Calculated properties

Formula, Space group, Case, Functional, Result
Ni-Fe compound Ni3Fe, "P4/mmm, no. 123", "(110) surface plane, 5.2 Å thick film", DFT (PBEsol), magnetic moment per atom 1.23 μ_B/atom
SrRu2Ge2 (strontium ruthenium germanide), "I4/mmm, no. 139", "(101) surface plane, 11.9 Å thick film", MACE-MPA-0 (machine-learned potential), surface energy per unit area 1.36 J m⁻²